DFT results

SnAu2BaTe4 [#114] / DFT-HSE06 / calculated Eg^dir 1.65 eV
MgTe3 [#229] / a learned potential, on a structure that the potential relaxed and DFT didn't / V_MLIP (MLIP-relaxed geometry, not DFT-relaxed) 28.89 Å³ per atom / formation energy from a machine-learning potential on its own relaxed structure without DFT relaxation -0.404 eV atom⁻¹ / MLIP energy above competing phases (MLIP-relaxed structure, no DFT relaxation) 162 meV atom⁻¹
AgRbH3 [#139] / r2SCAN+rVV10 / rigidity modulus 12 GPa / tensile modulus 29 GPa
Ga3Ru4Nb [#229], spin-orbit: if heavy / phonons alone in r2SCAN, at 300 K / phonon-limited electrical resistivity at 300 K 10.63 μΩ·cm / r2SCAN electron mean free path at 300 K, including any spin-orbit correction 13.1 nm
Zn2CdI6 [#7] / DFT-HSE06 / calculated bandgap 3.99 eV
NiTi3N [#63] / DFT-r2SCAN / mass density 5.67 g/cm3 / atomisation energy per atom 5.75 eV atom⁻¹ / DOS at EF 0.57 per eV per atom
PdNiCs4SbP3 [#38] / r2SCAN, from the elastic constants / polycrystalline longitudinal sound velocity 2.62 km/s / polycrystalline transverse sound velocity 1.42 km/s / elastic Debye temperature 144 K
4H-Ge, (20-23) facet / DFT-r2SCAN / surface energy γ 1.10 J/m²; vs expt.: Ge (Fd-3m): surface energy 1.06 J/m² ({111} implied)
Ag4Li5Sb3 [#119], pair: Ag Li / a learned potential, in random cells that it relaxed and DFT didn't / MLIP ordering energy (MLIP-relaxed cells, no DFT relaxation) 30 meV atom⁻¹
LuBO3 [Cmcm] / DFT-r2SCAN / mass density 7.43 g/cm3 / ΔE vs. competing phases -40 meV atom⁻¹ / atomisation energy per atom 7.14 eV atom⁻¹; vs expt.: LuBO3 (phase not stated): density 6.9 g/cm³
Rb8Ge4Sb4O3S13I4 [#1] / DFT-HSE06 / calculated bandgap 2.87 eV
BeZn3S4 [#186] / DFT-HSE06 / calculated bandgap 4.03 eV
ScYTe3Se [#2] / DFT-r2SCAN / rigidity modulus 23 GPa / tensile modulus 59 GPa
ThCe3SrBa2RaAs8 [#12] / r2SCAN+rVV10 / E_f -1.48 eV atom⁻¹
VRhO4 [#13] / r2SCAN+U, with independent particles / extinction coefficient κ of the film at a wavelength of 365 nm 1.46 / film RI at 365 nm 2.75
KLaW2O8 [I-4], (123) surface / DFT-r2SCAN (remark: perhaps lowered by a distortion) / surface energy γ 0.63 J/m²